Simulation summary

formula  symmetry  system  functional  separation of the neighboring cobalt atoms pulled apart most when sheared to 0% strain [Å]  separation of the neighboring cobalt atoms pulled apart most when sheared to 1.4% strain [Å]  separation of the neighboring cobalt atoms pulled apart most when sheared to 3.5% strain [Å]  separation of the neighboring cobalt atoms pulled apart most when sheared to 7% strain [Å]  separation of the neighboring cobalt atoms pulled apart most when sheared to 10.5% strain [Å]  separation of the neighboring cobalt atoms pulled apart most when sheared to 14% strain [Å]
CoSi  P213  B20 structure, in shear on (001) along [010], other stresses relaxed  r2SCAN  2.695  2.714  2.746  2.805  2.875  2.960